{"formula": "tungstenite (WS2)", "sg": "P6_3/mmc", "case": "antimony dopant on a sulfur site, under +2.4% of biaxial strain in the (0001) plane, 1 in 16", "xc": "DFT-LDA", "remark": "doubtful", "total magnetization of the cell [Bohr magnetons]": 0.000, "highest spin moment of any atom [Bohr magnetons]": 0.000}